vacant O site near the interface of (001)-oriented monoclinic HfO2 on amorphous SiO2, site in the amorphous SiO2 film, 2.0 Å off interface 1, CN = 2 (Si) by TASK (remark: one site in one model; a metastable level in HSE06; a nearby site is lower; a lower state of another sort isn't counted; the same calculation in HSE06 missed its lab check) → transition level above valence band of monoclinic HfO2 (+1/0) 3.19 eV